Formula & Space group & Case & Functional & Remark & Principal ¹⁴N hyperfine value (smallest in size) [MHz] & Principal ¹⁴N hyperfine value (middle in size) [MHz] & Principal ¹⁴N hyperfine value (largest in size) [MHz] & Core-polarization part of the isotropic ¹⁴N hyperfine coupling [MHz] \\
\hline
hexagonal BN & - & nitrogen antisite on the boron site next to a missing boron atom (NB–VB), at the measured lattice, charge +1, spin 1, about C2v symmetry, nucleus: N with 1 N at 1.36 Å and 2 B at 1.44 to 1.45 Å, 1.36 Å from the atom with the most spin, mean of 2 alike & HSE06 & - & -3.38 & -4.00 & 4.14 & -2.19 \\
wurtzite AlN & P63mc & germanium incorporated on the aluminum sublattice next to oxygen incorporated on the nitrogen sublattice (GeAl–ON), charge -1, spin 1/2, about C1 symmetry, nucleus: N with 4 Al at 1.88 to 1.90 Å, 3.47 Å from the atom with the most spin & HSE06 & this charge is never the stable one & 16.2 & 16.3 & 20.6 & -1.05 \\
alpha-GaN & - & scandium incorporated on the gallium sublattice next to a nitrogen interstitial (Sc_Ga–N_i), charge +1, spin 1, about Cs symmetry, nucleus: N with 1 N at 1.26 Å, 2 Ga at 1.98 Å and 1 Sc at 2.59 Å, part of the defect, 1.26 Å from the atom with the most spin & HSE06 & - & -9.11 & 11.0 & 31.7 & -19.7 \\